DFT results

adsorbate-free Ir(111), surface Ir atom (bonded to 9 Ir, and to N of the adsorbate; 0.1 Å above the adsorbate-free surface's top heavy atom; one of 3 alike) beside intact adsorbed NO, adsorption density 0.98 nm⁻² by RPBE ΔSCF on r2SCAN+rVV10 geometries -> BE(Ir 4f7/2) relative to the Fermi edge with single-line experimental calibration 60.53 eV, E$_B$(Ir 4f7/2) − E$_B$(substrate Ir 4f7/2) -0.28 eV